Computed values

Crystal, Case, Functional, Remark, Ti 2p3/2 core-level shift with respect to the substrate line [eV], Initial-state contribution to the Ti 2p3/2 core-level shift relative to the substrate peak [eV], Final-state relaxation term in BE(Ti 2p3/2) − BE(substrate Ti 2p3/2) [eV]
bare (100) face of TiN, "surface Ti atom (bonded to 5 N, and to O of the adsorbate; 0.2 Å above the adsorbate-free surface's top heavy atom) beside intact adsorbed butanal, adsorbed at a surface density of 0.86 × 10¹⁴ per cm²", r2SCAN ΔSCF on r2SCAN+rVV10 geometries, "its lab check passed, but had no case like this", 0.76, 0.59, 0.17